Simulation summary

Formula	Symmetry	System	Theory	Result
C₅H₅NTe₃	P-1	(001) in-plane biaxial strain of +1.2%	rVV10	energy difference ΔE with respect to the unstrained lattice 0.406 meV atom⁻¹; average of the two in-plane principal stresses (tension taken as positive) 0.128 GPa
Cu₄Hg₂SnGeSe₈	Amm2	under +2.25% shear between [010] and [100]	MACE-MPA-0 (machine-learned potential)	energy difference ΔE with respect to the unstrained lattice 0.366 meV atom⁻¹; τ 0.210 GPa
Fe4Co4N	I4/mmm	+2.4% shear strain between [110] and [001]	MACE-MPA-0 (machine-learned potential)	energy difference ΔE with respect to the unstrained lattice 2.545 meV atom⁻¹; τ 3.099 GPa
Sn₄Ge₄SeSTe₆	Pm	(001) in-plane biaxial strain of +2%	r2SCAN meta-GGA	energy difference ΔE with respect to the unstrained lattice 0.512 meV atom⁻¹; average of the two in-plane principal stresses (tension taken as positive) -0.383 GPa